r2SCAN+rVV10 run on FeAsS in P21/c, (001) surface, no spin finished: work function = 5.05 eV